First-principles data

We ran SevenNet-0 (machine-learned potential) on BaRh3Ga2 in P6/mmm (remark: without LO-TO splitting) and found that its top optical phonon is 229 cm-1.